When BaNi2B2C2 (space group I4/mmm, tetragonal) is calculated with DFT (PBE), the theoretical density is 5.62 g/cm^3, the energy relative to the most stable decomposition products is 148 meV per atom, the atomisation energy per atom is 5.76 eV atom⁻¹ and the DOS at EF is 0.30 per eV per atom.
We ran HSE06 hybrid DFT on Hg2BOF3 (space group Pnma, orthorhombic) and found that its theoretical VBM–CBM gap is 3.25 eV.
When perovskite cesium cadmium fluoride (gap: HSE06, wavelength: 589, thickness: 500) is calculated with r²SCAN with independent particles and HSE06's gap, the IPA optical dielectric constant is 2.46.
We ran r²SCAN+rVV10 on NaMgSn (space group P6_3/mmc, hexagonal) and found that its smallest eigenvalue of the plasma frequency tensor is 3.45 eV, its integrated solar absorptance A_sol of an optically flat surface is 44 %, its negative of the ratio of the real to the imaginary part of the permittivity at 1064 nm is 0.67, its optical reflectance for 1064 nm light is 70 %, its visible light transmittance of a film 10 nm thick is 35 % and its 1064 nm reflectivity contrast between light polarizations is 33 points.
When AgCuZnO4 (space group Imma, orthorhombic) is calculated with r2SCAN meta-GGA, the highest Γ-point phonon frequency without LO–TO splitting is 686 1/cm.
We ran r²SCAN+rVV10 on beta′-molybdenum trioxide (space group P2_1/c, monoclinic) and found that its magnetic moment per atom is 0.00 μB/atom.
We ran r2SCAN meta-GGA on YNiIr3Zn (space group P-6m2, hexagonal) and found that its pressure coefficient of the highest zone-center phonon frequency is 3.05 cm⁻¹ per GPa, its mode Grüneisen parameter γi for the highest zone-centre optical mode is 2.12, its dω/dP of the highest Raman-active mode is 2.82 cm⁻¹ per GPa, its γ_min for Γ-point modes with ω > 50 cm⁻¹ is 1.86 and its bulk modulus B under hydrostatic conditions is 208 GPa.
When BaThN2 (space group R-3m) is calculated with r2SCAN meta-GGA, the E_f is -1.40 eV atom⁻¹.
When Cs2MoCl6 (space group I4/mmm) is calculated with r²SCAN+rVV10, the theoretical density is 3.61 g/cm^3, the energy relative to the most stable decomposition products is -69 meV per atom and the atomisation energy per atom is 3.55 eV atom⁻¹.
When beta-indium(I) chloride is calculated with HSE06 hybrid DFT, the theoretical min. direct gap is 2.37 eV.
When LuInGa2O6 (space group Pna2_1, orthorhombic) is calculated with r2SCAN meta-GGA, the electron effective mass is 0.31 m0.
When cubic cesium sodium iron chloride is calculated with r²SCAN+rVV10, the magnetic moment per atom is 0.00 μB/atom.
We ran phonons alone in r²SCAN, at 300 K on Au2Cd (space group Immm, orthorhombic) and found that its r2SCAN electron mean free path at room temperature is 12.8 nm.
We ran r²SCAN+rVV10 on AcSbTe (space group P4/nmm, tetragonal) and found that its theoretical density is 7.81 g/cm^3, its energy relative to the most stable decomposition products is 13 meV per atom, its atomisation energy per atom is 4.53 eV atom⁻¹ and its DOS at EF is 0.18 per eV per atom.
When ZrTa3C4 (space group P4/mmm, tetragonal) is calculated with DFT (PBE), the volume per atom is 11.6 A^3/atom.
When SrCaAs2O7 (space group P2_1/c, monoclinic) is calculated with r2SCAN meta-GGA, the magnetic moment per atom is 0.00 μB/atom.
When MgPdAs (space group F-43m) is calculated with r2SCAN meta-GGA, the theoretical density is 6.21 g/cm^3, the atomisation energy per atom is 3.49 eV atom⁻¹ and the DOS at EF is 0.46 per eV per atom.
When TcRu2RhB6 (space group P3m1, trigonal) is calculated with time-dependent LDA, the main EELS peak energy (TDDFT) is 27.5 eV.
When RbSnCl2F (space group Cm) is calculated with r2SCAN meta-GGA, the theoretical VBM–CBM gap is 4.43 eV.
When Cr2CP (space group P63/mmc) is calculated with a learned potential, which relaxed it where DFT didn't, the volume from machine-learning force field relaxation without DFT refinement is 10.50 A^3/atom, the formation energy E_f from a purely MLIP-based relaxation is -0.178 eV atom⁻¹ and the energy above hull (E_hull) from relaxation with only a machine learning interatomic potential is 127 meV per atom.
When LaIrSi2 (space group Cmcm, orthorhombic) is calculated with isotropic Eliashberg theory in PBEsol, the isotropic Eliashberg Tc is 2.0 K. As measured, LaIrSi2 (Cmcm) has a superconducting temperature of 2.03 K (oC16 (CeNiSi2 type)).
When TbZnSbO (space group P4/nmm, tetragonal) is calculated with HSE06 hybrid DFT (remark: 4f levels left out), the theoretical min. direct gap is 1.10 eV.
We ran r2SCAN meta-GGA on RbCuSe (space group P4/nmm, tetragonal) and found that its theoretical density is 5.08 g/cm^3, its energy relative to the most stable decomposition products is 140 meV per atom and its atomisation energy per atom is 3.08 eV atom⁻¹.
When GaSeBr4Cl3 (space group R3m) is calculated with r²SCAN+D4, the magnetic moment per atom is 0.00 μB/atom.
When NaSi2P5 (space group C2/m, monoclinic) is calculated with r²SCAN+rVV10, the volume per atom is 21.6 A^3/atom.
We ran r2SCAN meta-GGA on Sr3BeO4 (space group R-3c) and found that its theoretical density is 4.79 g/cm^3, its energy relative to the most stable decomposition products is 5 meV per atom and its atomisation energy per atom is 5.54 eV atom⁻¹.
When CaZnAsH (space group P4/nmm, tetragonal) is calculated with G0W0 with spin-orbit coupling, the theoretical VBM–CBM gap is 1.90 eV.
We ran r2SCAN meta-GGA on MgZnO2 (space group R-3m, rhombohedral) and found that its volume per atom is 9.5 A^3/atom.
When NaMo6S8 (space group P-1, triclinic) is calculated with r2SCAN meta-GGA, the E_f is -0.84 eV atom⁻¹.
We ran r2SCAN meta-GGA on ScSbO3 (space group R3m, rhombohedral) and found that its theoretical VBM–CBM gap is 3.93 eV.
When olivine-type calcium thiosilicate is calculated with DFT (PBEsol), the volume per atom is 24.1 A^3/atom.
When HfNI (space group Pmmn) is calculated with HSE06, on the structure from r²SCAN+D4, of the electrons alone, at long wavelengths, the n (HSE06) is 2.292 and the Δn (HSE06) is 0.428.